Simulation summary

InGaZnO$_4$ in the amorphous phase, O atom (bonded to 2 In and 2 Zn; to 2 In and 1 Zn without the defect; 3.14 Å from the defect) at an O vacancy holding one H (charge +1; as H on metal; the missing O was bonded to 1 In, 1 Ga and 1 Zn; nearest metals In at 1.9 Å, Ga at 2.3 Å, Zn at 2.4 Å, In at 2.8 Å and In at 3.4 Å); LAK on r2SCAN geometries (remark: such values missed their lab check; a learned potential made the glass); ¹⁷O NMR quadrupolar coupling parameter C_Q: 1.87 MHz